Calculated properties

CdZnSe2 (space group Pmn21), (010) surface, ending in Zn over Se, from the bulk band edges by hybrid DFT (HSE06) → ionization energy 6.24 eV
Cu2In2O5(001) (space group Pna21, #33), outermost layer O, subsurface In, from the bulk band edges by hybrid DFT (HSE06) → ionization energy 6.60 eV
LiN3 (space group C2/m), (31-1) surface, ending in N over LiN, from the bulk band edges by hybrid DFT (HSE06) → ionization energy 6.63 eV
lanthanum zinc pentaborate (LaZnB5O10) (space group P21/c, #14), (10-1)-oriented surface, outermost layer O, subsurface O, B (out of BO2), 2 O (out of BO2), O, B, BO, Zn, B and LaO3, from the bulk band edges by DFT (r2SCAN) → ionization energy 7.63 eV